DFT (PBE) run on SrLaFeO4 (space group I4mm, no. 107) finished: spontaneous magnetization μ_0M_s in GGA-PBE = 0.00 T